Computed values

Nb3TiC2Ge2(11-20) surface (P3m1, trigonal) (6.3 Å film) was studied in r2SCAN+SOC, where its calculated band gap equals 0.00 eV.
A (110) surface slab of WCu4Al3 (about 8 Å thick, with Pt for the outermost Al) was studied in HSE06, where its calculated band gap equals 0.00 eV.